DFT results

A C atom (in C12H15Hf; bonded to 3 H and C; one of 2 alike) of the adsorbed product of the step O-Hf(MeCp)2(OMe)* → O-HfH(MeCp)2* + H2C=O (earlier: Hf(MeCp)2Me(OMe) binds at O-H and loses Me as CH4) on α-cristobalite SiO2(101) with 4.9 single silanols per nm² (coverage 0.61 per nm²) was studied in PBEsol ΔSCF on r²SCAN+rVV10 geometries (remark: not checked against measurements; the product may have lower forms), where its core-level C 1s binding-energy shift (relative to C bonded to 3 H and C in gaseous Hf(MeCp)2Me(OMe)) equals 0.08 eV.
A C atom (in C5HF6O2; bonded to H and 2 C) of reacted hexafluoroacetylacetone (enol) (split into C5HF6O2 (on Hf) and H (on O)) on OH-terminated m-HfO2(001) (7.6 bridging OH nm⁻²) (adsorbed at an areal density of 0.95/nm²) was studied in HSE06 ΔSCF on r²SCAN+rVV10 geometries (remark: not checked against measurements; other products may be lower), where its C 1s core-level shift relative to C bonded to H and 2 C in gas-phase Hhfac equals -1.97 eV.